Computed values

Calculations on CoPt7 (space group I4/mmm) with DFT-PBEsol yield an atomic volume of 15 Å3/atom.
Calculations on SrNiSeO₆ (space group P312) with DFT-PBEsol (remark: without LO-TO splitting) yield a top zone-centre optical mode of 699 cm⁻¹.